## GaZr4Hf in P4/mmm
HSE06 results
calculated band gap: 0.00 eV

## GaAlAsSb in Pmc21
AM05 results
calculated band gap: 0.19 eV

## Ba4GeP in P4/mmm, [110]–[001] shear strain: +1.8%
HISS results
calculated band gap: 0.00 eV

## Mg4Cl3FAt4 in I-42m
DD-r2SCANH results
calculated band gap: 3.16 eV

## SnMo2TiS8 in P2/m
HSE06+D3(BJ) results
calculated band gap: 0.00 eV

## MgTiN2 in R-3m, on the lattice of MgZrN2
HSE06 results
calculated band gap: 1.55 eV

## Ag2MoWTa4 in Amm2
AM05 results
calculated band gap: 0.00 eV

## InCuNiTi in F-43m
HSEsol results
calculated band gap: 0.00 eV